Simulation summary

rutile SnO2 (P42/mnm), -2% biaxial strain in the (001) plane by rigid-ion Morse (force field) -> ΔE vs. the undeformed cell 12.60 meV/atom, mean in-plane normal stress in the tension-positive convention -8.676 GPa